DFT results

At the r²SCAN level, Y2Mo3Ge4 (Pnma) shows a magnetic moment per atom of 0.00 μB per atom. According to HSE, SnIn2ZnP4 (I-42m) has a computed band-gap energy of 1.52 eV. According to DD-r²SCANH with spin-orbit coupling, HfTiO4 (P-1) has a computed band-gap energy of 5.40 eV. Experimentally, HfTiO4 (orthorhombic, Pbcn) has an optical gap of 3.42 eV (nanostructure, nanocrystalline sputtered film, allowed indirect transition, optical transmission). At the r²SCAN level, La5PdSe4 (I4/mmm) shows a shear modulus μ of 32 GPa and an elastic modulus (E) of 82 GPa. According to r²SCAN, Ta2W5Mo5 (C2/m) has a cell volume per atom of 16.1 Å³ per atom. According to r²SCAN, CuLaSrSe3 (Pnma) has an elongation of the equilibrium morphology of 1.16, a flatness of the minimum-surface-energy crystal shape of 1.02, a Wulff area fraction of the main facet family of 44 %, a weighted surface energy γ̄ (Wulff shape) of 0.477 J/m^2, a formation energy of a 5 nm nanoparticle of -1.719 eV/atom and a particle sphericity from the Wulff construction of 0.88. At the r²SCAN+rVV10 level, MoSn7Ag16Te16Se8 (Pm) shows a shear modulus μ of 11 GPa and an elastic modulus (E) of 31 GPa. At the r²SCAN+rVV10 level, Tl2Te5 (C2/m) shows a crystallographic density D_x of 7.10 g/cm3, a ΔE vs. competing phases of 14 meV/atom and a cohesive energy of 2.61 eV/atom.